{"formula": "reconstructed adsorbate-free β-Ga2O3(010)", "case": "recoil ejection of O from the surface, O sitting 1.53 Å below the top atom, 3-fold coordinated to substrate Ga, kicked straight out along the normal, lateral cell area 1.37 nm², 0 K", "xc": "r2SCAN molecular dynamics", "remark": "not checked against measurements; it probably has to squeeze past another atom", "minimum recoil energy for ejection [eV]": 8.43, "ratio of the threshold recoil energy T_th to the fixed-atom removal energy E_rem": 1.18}
{"formula": "F/Al(110) at a coverage of 4.4 atoms/nm²", "case": "recoil ejection of F from the surface, F knocked outward at 0° to the surface normal, no atom higher, 1 F-Al bond to the substrate, 0.90 nm² supercell at 0 K", "xc": "r2SCAN molecular dynamics", "remark": "this method missed its lab check on differences between elements' cohesive energies", "minimum recoil energy for ejection [eV]": 8.34, "ratio of the threshold recoil energy T_th to the fixed-atom removal energy E_rem": 1.18}
{"formula": "F/Mo(110) at a coverage of 3.6 atoms/nm²", "case": "recoil ejection of F from the surface, 0.84 nm² slab at 0 K, outermost F launched along the outward normal, 3 bonds to substrate Mo", "xc": "r2SCAN molecular dynamics", "remark": "this method missed its lab check on differences between elements' cohesive energies; the fragment may still share charge with the slab where its flight was stopped", "minimum recoil energy for ejection [eV]": 5.55, "ratio of the threshold recoil energy T_th to the fixed-atom removal energy E_rem": 1.02}
{"formula": "H-capped Si0.5Ge0.5(100)-(2×1) surface (one H per dimer atom) to which 6.5 O per nm² have been added", "case": "recoil ejection of O from the surface, O kicked along the outward surface normal, bonded by 1 O-Ge and 1 O-Si bonds, 1.23 Å beneath the topmost atom, 1.22 nm² supercell, T = 0 K", "xc": "r2SCAN molecular dynamics", "remark": "not checked against measurements", "minimum recoil energy for ejection [eV]": 11.1, "ratio of the threshold recoil energy T_th to the fixed-atom removal energy E_rem": 1.40}
{"formula": "initially bare MgO(100), with O replaced by 2 F at 2.8 per nm²", "case": "recoil ejection of F from the surface, F sitting 2.01 Å below the top atom, 4-fold coordinated to substrate Mg, kicked straight out along the normal, lateral cell area 1.41 nm², 0 K", "xc": "r2SCAN molecular dynamics", "remark": "not checked against measurements; it passes close to another atom; a weaker kick sends it skimming sideways, and might free it in the end", "minimum recoil energy for ejection [eV]": 16.5, "ratio of the threshold recoil energy T_th to the fixed-atom removal energy E_rem": 2.14}
{"formula": "GaN (0001) bearing three F atoms for each four Ga atoms of the top layer", "case": "recoil ejection of F from the surface, F sitting 0.50 Å below the top atom, 2-fold coordinated to substrate Ga, kicked straight out along the normal, lateral cell area 1.05 nm², 0 K", "xc": "r2SCAN molecular dynamics", "remark": "not checked against measurements; the fragment may still share charge with the slab where its flight was stopped", "minimum recoil energy for ejection [eV]": 6.16, "ratio of the threshold recoil energy T_th to the fixed-atom removal energy E_rem": 1.04}
{"formula": "reconstructed m-HfO2(001) (initially bare) with 2.8 per nm² of O→2 F substitutions", "case": "recoil ejection of HfF3 from the surface, whole HfF3 group kicked away from the surface along its normal, ligands shared with neighbours included, 4 Hf-O and 3 F-Hf surface bonds, Hf 1.60 Å below the topmost atom, 1.06 nm² slab cell at 0 K", "xc": "r2SCAN molecular dynamics", "remark": "not checked against measurements; may be off, as the trajectory didn't conserve energy well; the threshold for a recoil of one of its atoms alone could be quite different", "minimum recoil energy for ejection [eV]": 29.4, "ratio of the threshold recoil energy T_th to the fixed-atom removal energy E_rem": 1.80}
{"formula": "initially bare TiN(100), with N replaced by 3 Cl at 2.8 per nm²", "case": "recoil ejection of TiCl2 from the surface, whole TiCl2 group kicked away from the surface along its normal, ligands shared with neighbours included, 3 Ti-N and 5 Cl-Ti surface bonds, Ti 2.69 Å below the topmost atom, 0.71 nm² slab cell at 0 K", "xc": "r2SCAN molecular dynamics", "remark": "not checked against measurements; it passes close to another atom; a weaker kick sends it skimming sideways, and might free it in the end; the threshold for a recoil of one of its atoms alone could be quite different", "minimum recoil energy for ejection [eV]": 10.9, "ratio of the threshold recoil energy T_th to the fixed-atom removal energy E_rem": 1.20}
{"formula": "m-ZrO2(-111) fluorinated to 18.0 F atoms/nm²", "case": "recoil ejection of F from the surface, F sitting 0.86 Å below the top atom, 2-fold coordinated to substrate Zr, kicked straight out along the normal, lateral cell area 1.33 nm², 0 K", "xc": "r2SCAN molecular dynamics", "remark": "not checked against measurements", "minimum recoil energy for ejection [eV]": 7.73, "ratio of the threshold recoil energy T_th to the fixed-atom removal energy E_rem": 1.12}
{"formula": "a-InGaZnO4, initially bare, with O swapped for 2 F at 0.9 nm⁻²", "case": "recoil ejection of F from the surface, kick along the outward normal to the F atom, which has 1 F-In and 1 F-Ga bonds to the surface and is outermost, 1.16 nm² cell at 0 K", "xc": "r2SCAN molecular dynamics", "remark": "not checked against measurements; a learned potential made the glass", "minimum recoil energy for ejection [eV]": 6.35, "ratio of the threshold recoil energy T_th to the fixed-atom removal energy E_rem": 1.10}
{"formula": "(110) face of silicon with every top atom singly terminated by hydrogen and a subsequent HF loading of 0.8 nm⁻²", "case": "recoil ejection of SiHF from the surface, 1.25 nm² cell, 0 K, initial velocity along the outward normal given to the whole SiHF unit, which is anchored by 2 Si-Si bonds and whose Si sits 1.45 Å below the top atom", "xc": "r2SCAN molecular dynamics", "remark": "this method missed its lab check on differences between elements' cohesive energies; the threshold for a recoil of one of its atoms alone could be quite different", "minimum recoil energy for ejection [eV]": 6.39, "ratio of the threshold recoil energy T_th to the fixed-atom removal energy E_rem": 1.35}